When an O atom (bonded to 1 Ga and 2 Zn; 3.64 Å from the defect) at an O vacancy (charge +2; the missing O was bonded to 2 In and 2 Zn; nearest metals Zn at 2.2 Å, In at 2.3 Å, In at 2.4 Å, Zn at 2.5 Å and Zn at 3.4 Å) in amorphous form of InGaZnO4 is calculated with r2SCAN (remark: not checked against measurements; a learned potential made the glass; without the cell's charged background, about 0.2 eV higher per unit of positive charge; with the core hole its sign may differ), the initial-state O 1s binding-energy shift (relative to its element's mean in the defect-free film) is -0.31 eV and the initial-state O 1s binding-energy shift (relative to the same atom without the defect) is 0.27 eV.